Simulation summary

Calculations on inverse perovskite Ba3PbO (space group Pm-3m) with DFT-PBEsol yield a formation energy of -1.42 eV/atom.
Calculations on ordered Ta2.5Nb0.5B2 (space group P4/m) with PET-OMat-S (machine-learned potential) yield a formation energy of -0.66 eV/atom.
Calculations on In2AlP2Sb (space group Imm2) with DFT-PBEsol yield a formation energy of -0.19 eV/atom.
Calculations on orthorhombic dimolybdenum carbide with PET-OMat-S (machine-learned potential) yield a formation energy of -0.18 eV/atom. Experiment gives it a formation enthalpy of -52.3 kJ/mol (orthorhombic, 298 K).
With DFT-r2SCAN, we obtain for Al2PAs (space group R3m) (remark: doubtful: it includes the strain energy of another functional's geometry) a formation energy of -0.68 eV/atom.
With DFT-PBE, we obtain for AuCu3-type YIn3 (space group Pm-3m) a formation energy of -0.43 eV/atom.
With MACE-MPA-0+D3(BJ) (machine-learned potential), we obtain for GeC2O6 (space group C222) a formation energy of -1.10 eV/atom.
Calculations on In2Al3As5 (space group C2) with DFT-PBEsol yield a formation energy of -0.34 eV/atom.
With DFT-PBEsol, we obtain for InSc2Y3N6 (space group Pmm2) a formation energy of -1.56 eV/atom.
Calculations on NbSe2 (space group P63/mmc) with vdW-DF-cx (remark: doubtful: it includes the strain energy of another functional's geometry) yield a formation energy of -0.87 eV/atom.
Calculations on BaNiS2 (space group P4/nmm) with DFT-PBEsol yield a formation energy of -1.30 eV/atom.
Calculations on an ultrathin sheet of ordered Sn0.5Ge0.5Se2 (space group C2/m) (1-layer slab) with r²SCAN+rVV10 (remark: doubtful: it includes the strain energy of another functional's geometry) yield a formation energy of -0.22 eV/atom.
With rev-vdW-DF2, we obtain for an ultrathin sheet of ordered W0.5Mo0.5Te2 (space group Pmn21) (1-layer slab) a formation energy of -0.01 eV/atom.
With DFT-PBE, we obtain for antiferrodistortive strontium titanate (remark: doubtful: it includes the strain energy of another functional's geometry) a formation energy of -3.11 eV/atom. Experiment gives SrTiO3 (Pm-3m) a formation enthalpy of -1672.4 kJ/mol (298 K).
With DFT-r2SCAN, we obtain for Hf2ZrTiN4 (space group P2/m) a formation energy of -1.97 eV/atom.
Calculations on RbCsSBr3I3 (space group R3m) with DFT-PBEsol yield a formation energy of -0.91 eV/atom.
Calculations on AlNaGe (space group P4/nmm) with DFT-PBE yield a formation energy of -0.19 eV/atom.
With DFT-PBE, we obtain for ordered In0.5Ga0.5Sb (space group Pmn21) a formation energy of -0.13 eV/atom.
With DFT-PBEsol, we obtain for Hg3Cd3S3Te2Se (space group P31m) a formation energy of -0.30 eV/atom.
With DFT-r2SCAN, we obtain for Sn4Cu (space group Ccce) a formation energy of 0.13 eV/atom.
Calculations on La4Ag8MgIn3 (space group Pm-3m) with PET-MAD-S 1.6 (machine-learned potential) yield a formation energy of -0.36 eV/atom.
Calculations on TaCu3Se3S (space group R3m) with DFT (LDA) (remark: doubtful: it includes the strain energy of another functional's geometry) yield a formation energy of -0.45 eV/atom.
Calculations on ThP2 (space group Pnma) with DFT-r2SCAN yield a formation energy of -1.24 eV/atom.
Calculations on Al2Ga2PN3 (space group I-42m) with PW91 (remark: doubtful: it includes the strain energy of another functional's geometry) yield a formation energy of -0.76 eV/atom.
With DFT (LDA), we obtain for scandium oxide (space group R-3) (remark: doubtful: it includes the strain energy of another functional's geometry) a formation energy of -3.85 eV/atom. As measured, Sc2O3 (Ia-3) has a formation enthalpy of -1909.9 kJ/mol (298 K).
With PET-OMat-S (machine-learned potential), we obtain for ordered Nb0.8Ta0.2W0.4Mo0.6 (space group Amm2) a formation energy of -0.05 eV/atom.
With DFT-PBEsol, we obtain for ordered LiTa0.5Nb0.5O3 (space group R3) a formation energy of -2.73 eV/atom.
Calculations on B20 cobalt monogermanide (space group P213) with DFT-PBE yield a formation energy of -0.20 eV/atom.
Calculations on WNbSe4 (space group C2/m) with DFT-PBE (remark: doubtful: it includes the strain energy of another functional's geometry) yield a formation energy of -0.67 eV/atom.
With PBE+D3(BJ), we obtain for InSbTe3 (space group C2/m) a formation energy of -0.18 eV/atom.
Calculations on HfZrTi2Ge4Si4 (space group C222) with revTPSS yield a formation energy of -0.63 eV/atom.
Calculations on SnMgSi2O6 (space group C2/c) with DFT-r2SCAN yield a formation energy of -2.69 eV/atom.